silver [Fm-3m], B on an interstitial site at the 90° (edge) 1/2⟨110⟩ dislocation, dislocation with b = 1/2⟨110⟩ lying along ⟨112⟩ in the (111) slip plane, defect–image distance 9.9 Å along the line
functional: DFT (PBEsol)
d_NN(B) in the bulk: 2.15 Å
Lowdin charge of B, bulk: -1.26 e

gallium antimonide [F-43m], boron on the gallium sublattice at the Sb-core 30° Shockley partial dislocation, Burgers vector 1/6⟨112⟩, line along ⟨110⟩, glide plane (111), core structure: glide set, with its core atoms paired along the line, one defect per 17.3 Å of line
functional: DFT (r2SCAN)
nearest-neighbor distance of B at the dislocation core, charge state 0: 2.32 Å
Löwdin atomic charge of B at the dislocation core (defect charge state 0): -0.63 e
lowest-energy site to core center distance (q = 0): 7.4 Å
percentage excess in Voronoi volume, in the pristine core, at its preferred site in charge state 0: -2.6 %

GaAs [F-43m], B on Ga's site at the Ga core of the 90° Shockley partial, Burgers vector 1/6⟨112⟩, line along ⟨110⟩, glide plane (111), core structure: glide set, with the double-period reconstruction, one defect per 16.0 Å of line
functional: DFT (r2SCAN)
nearest-neighbor distance of B at the dislocation core, charge state 0: 2.11 Å
Löwdin atomic charge of B at the dislocation core (defect charge state 0): -0.40 e
lowest-energy site to core center distance (q = 0): 4.4 Å
percentage excess in Voronoi volume, in the pristine core, at its preferred site in charge state 0: -5.1 %

silicon carbide [P6_3mc], B interstitial at the Si core of the vacancy-type Frank partial, 4H polytype, b = 1/4[0001], u = ⟨11-20⟩, stacking-fault plane (0001), lowest-energy core model found, linear defect density 1 per 12.3 Å
functional: DFT (r2SCAN)
d_min(B–X) in bulk, X = any neighboring atom, charge state +1: 1.74 Å
net charge on the boron atom from Löwdin population analysis, for the bulk defect with total charge +1: -0.25 e